DFT results

Q: What does PET-OMat-S (machine-learned potential) give for Fe₅CoNi₄ [C2/m] (under +4.5% shear between [010] and [001])?
A: The elastic strain energy is 8.337 meV per atom and the shear stress is 5.312 GPa.

Q: What does MACE-MPA-0+D3(BJ) (machine-learned potential) give for HfTi₂SiO₈ [Pm] (ε_[010] = +1.5%, uniaxial)?
A: The elastic strain energy is 2.268 meV per atom and the uniaxial stress (tension positive) is 4.688 GPa.